rev-vdW-DF2 run on reaction Mo((CH3)3CN)2Cl2* → Mo(CH3C(CH2)(CH3)N)((CH3)3CN)Cl2* + H* on Mo(110) precovered with 9.1 NH per nm², 1.75 nm² cell (remark: this method missed its lab check on clean surfaces' barriers; the layer has a lower arrangement that the search missed; the layer rearranges into a higher form than its reference, and a lower one may exist) finished: energy of the transition state relative to the gas-phase reactant = -2.40 eV, energy of the transition state less that on the clean surface, both relative to the gas = 2.43 eV